First-principles data

crystal; case; theory; remark; vertical absorption energy for exciting a valence band electron to the defect at charge 0 [eV]
m-HfO2; Hg-for-Hf substitution, M_tot = 0 μ_B at q = 0, M_tot = 1 μ_B at q = -1; HSE; "a lower electronic state was found; the host also self-traps holes; such energies were too low in their lab check"; 5.58